DFT results

When a Pd$_{Lu}$ center in M'-TaLuO$_{4}$ [P2/c, #13] (1 in 4) is calculated with BEEF-vdW, the net spin moment of the cell is 1 μB and the largest spin moment on one atom is 0.575 μB. We ran GGA-PBEsol on the (010) surface of NiCu4Al2 [Cm] (3.6 Å film) and found that its work function is 4.49 eV. When a Sb$_{Sn}$ center in SnCo$_{2}$Mg [P4/mmm, #123] (1 in 8) is calculated with SCAN, the density of states within about 0.4 eV of the Fermi level is 0.551 states/eV per atom. We ran r2SCAN+D3(BJ) on a Cu$_{Pd}$ center (next to 4 Mo and 8 Pd) in Pd$_{6}$MoMg [P4/mmm, #123] (1 in 24) (remark: doubtful: it includes the strain energy of another functional's geometry) and found that its substitution energy is 0.24 eV. We ran r2SCAN+SOC on Y$_{2}$BaS$_{3}$ [P$\bar{3}$m1, #164] and found that its density of states within about 0.4 eV of the Fermi level is 0.371 states/eV per atom. When a Se$_{S}$ center (site 3 of 3) in Pt$_{2}$S$_{3}$ [C2/m, #12] (1 in 18) is calculated with HSE06+D3(BJ), the density of states within about 0.4 eV of the Fermi level is 0.170 states/eV per atom. We ran r²SCAN on a V$_{Hf}^{×}$ center (site 3 of 3) in Hf$_{6}$C$_{5}$ [R$\bar{3}$m, #166] (33-atom cell) and found that its mean outward shift of the defect site's first shell of neighbours is 0.188 Å and its largest shift of a host atom is 0.262 Å. When the (100) surface of Cd$_{2}$OSe [Cmc2$_{1}$, #36] (3.7 Å film) is calculated with r²SCAN, the ionization potential is 6.01 eV. We ran PET-OMat-S (machine-learned potential) on a Ba$_{Sr}$ center in Zn$_{4}$Y$_{3}$Sr [P4/mmm, #123] (1 in 4) and found that its substitution energy is 0.48 eV. We ran HSE on a Sn$_{I}^{×}$ center (4-fold site) in SnTl$_{2}$HgI$_{4}$ [C2/m, #12] (24-atom cell, from the pure elements) (remark: doubtful: it includes the strain energy of another functional's geometry) and found that its formation energy is 3.28 eV. When a freestanding sheet of ScTeI [Pmmn, #59] (1 layer) is calculated with rVV10, the ionization potential is 5.32 eV. When Cu$_{2}$AgAsSe$_{2}$S$_{2}$ [Fmm2, #42] is calculated with LC-ωPBE (remark: doubtful: it includes the strain energy of another functional's geometry), the energy of mixing from AgCu2AsS4 and AgCu2AsSe4 in the I-42m structure is 5.599 meV/atom. We ran GGA-PBEsol on AlPdCaGe [R3m, #160] and found that its volume is 20.5 Å³ per atom. When a Cl$_{O}$ center (4-fold site) in VCuMgO$_{4}$ [Cmcm, #63] (1 in 16) is calculated with GGA-PBEsol, the net spin moment of the cell is 1 μB and the largest spin moment on one atom is 0.639 μB. We ran HSE on NiLaO$_{2}$ [P4/mmm, #123] and found that its density of states within about 0.4 eV of the Fermi level is 0.160 states/eV per atom and its largest spin moment on one atom is 1.038 μB. We ran PET-MAD-S 1.6 (machine-learned potential) on Al$_{3}$Mo$_{4}$SiGe$_{4}$ [Imm2, #44] and found that its transverse speed of sound in a polycrystal is 4.181 km/s and its elastic Debye temperature is 560.7 K.